W3Ta8Mo (space group Immm) was studied in SG4, where its mean atomic volume equals 16.9 Å³/atom. Within PBEsol, Cd3ZnSeTe3 (space group R3m) is found to have a mean atomic volume of 31.0 Å³/atom. Br₆Tl₂Zr (space group R3̄) was studied in r²SCAN+rVV10, where its mean atomic volume equals 31.7 Å³/atom. Within r²SCAN+D3(BJ), GeI₆Sr₂ (space group R3̄m) is found to have a mean atomic volume of 42.2 Å³/atom. Within PBEsol, NbFeSb (space group F-43m) (-1% biaxial strain in the (001) plane) is found to have a mean atomic volume of 16.8 Å³/atom. SrPd2SiAs (space group I4mm) was studied in LDA, where its mean atomic volume equals 18.2 Å³/atom. Within PBEsol, Al₂AsIn₂N₃ (space group Pm) is found to have a mean atomic volume of 15.2 Å³/atom. Within PBEsol, Ni3InAl2 (space group P4/mmm) is found to have a mean atomic volume of 12.8 Å³/atom. CdLiO₂Rb (space group P3m1) was studied in r2SCAN, where its mean atomic volume equals 15.5 Å³/atom. AgSn₅ (space group Cmmm) was studied in AM05, where its mean atomic volume equals 24.7 Å³/atom. Within r²SCAN+SOC, CSiSn (space group Imm2) is found to have a mean atomic volume of 17.1 Å³/atom. BiNa₂SeTe₃Y (space group Pm) ((010) plane strained biaxially by -2%) was studied in PET-MAD-S 1.6 (machine-learned potential), where its mean atomic volume equals 30.0 Å³/atom.